Simulation summary

Crystal	System	Method	Remark	Result
wurtzite GaN with Y on 33.3% of the cation sites	(0001) film at -1% biaxial strain, one quasi-random Ga32Y16N48 cell, single domain	DFT (r2SCAN)	not checked against measurements	piezoelectric constant e33 1.56 C/m²; piezoelectric constant e31 -0.72 C/m²; piezoelectric constant e15 -0.44 C/m²; piezoelectric constant e31,f of a clamped film -1.53 C/m²
substitutional Gd on the Al site at the 180° domain wall lying in the (112̄0) plane of wurtzite AlN	armchair inversion domain boundary, charge state 0, one defect per 107 Å² of wall area	PBEsol on r²SCAN+rVV10 geometries	not checked against measurements	binding energy to the wall (positive if they attract) 0.029 eV; size of its energy difference between the two domains 0.000 eV